Calculated properties

r²SCAN run on Hf2VZn (space group P4/mmm) finished: ρλ product along the least favorable axis = 44.6 ×10⁻¹⁶ Ω m²